Computed values

a-InGaZnO4 (low density, 5.24 g/cc), O atom (bonded to 2 Ga and 1 Zn; 2.85 Å from the defect) at an O vacancy holding two H (charge 0; as two H on metals; the missing O was bonded to 2 In and 2 Zn; nearest metals In at 1.9 Å, In at 2.2 Å, Zn at 2.3 Å, Zn at 2.3 Å and Ga at 3.4 Å) by DFT-r2SCAN (remark: not checked against measurements; a learned potential made the glass; with the core hole its sign may differ) => initial-state O 1s binding-energy shift (relative to its element's mean in the defect-free film) -0.36 eV, initial-state O 1s binding-energy shift (relative to the same atom without the defect) 0.25 eV
α-quartz SiO2 [P3221], As on Si's site next to As on Si's site, charge +1, spin 1/2, about C1 symmetry, nucleus: O with 1 Si at 1.64 Å and 1 As at 1.71 Å, 1.71 Å from the atom with the most spin by PBEsol on HSE06 geometries (remark: this charge is never the stable one) => isotropic ¹⁷O hyperfine coupling a -40.2 MHz, axial ¹⁷O hyperfine coupling b (A∥ = a + 2b) -7.37 MHz, quadrupole coupling eQVzz/h of ¹⁷O -7.79 MHz, net spin on the atom (in its Voronoi cell) 0.041 electrons